Computed values

Crystal & Space group & Case & Method & Remark & ¹⁷⁷Hf HFC principal value A_ii (lowest in magnitude) [MHz] & Intermediate-magnitude principal value of the ¹⁷⁷Hf hyperfine tensor [MHz] & Hafnium-177 hyperfine interaction tensor eigenvalue farthest from zero [MHz] \\
\hline
o-hafnium oxide & No. 29 & point defect V(Hf), charge -1, spin 1/2, about C1 symmetry, nucleus: Hf with 7 O at 2.05 to 2.31 Å, 4.16 Å from the atom with the most spin & hybrid DFT (HSE06) & the state is in doubt; the electron may be partly the host's own; the isotropic part lacks core polarization & 0.69 & 0.74 & 1.22 \\